Simulation summary

At the rev-vdW-DF2 level, atomic H coadsorbed with 7.2 preadsorbed Cl atoms per nm² on Mo(321) (1.11 nm² cell) shows a minimum adsorbate–surface H–Mo distance of 1.91 Å.
At the rev-vdW-DF2 level, H adsorbed on the Si-terminated (112) surface of tetragonal MoSi2 with 6.5 preadsorbed Br atoms per nm² (1.24 nm² cell) (remark: the surface itself rearranges; the layer has a lower arrangement that the search missed) shows a minimum adsorbate–surface H–Mo distance of 1.75 Å.